DFT results

Formula, Space group, System, Theory, Calculated band gap E_g [eV]
Sn2GePb5, P3m1, uniaxial [0001] strain of -0.75%, PBEsol, 0.0